Calculated properties

Within ωB97M-V/SMD//B3LYP-D4, the second transition state in the aqueous cleavage of the Al-As bond of AlCl2(H2O)-AsH2 (a cluster model of AlAs) by OH⁻ (3 further explicit waters, etchant at 1 mol/L, hydrolysis; at this point: H transfer) is found to have an IAO charge on the central Al atom of 1.25 e and an IAO atomic charge on the departing As atom of -0.50 e.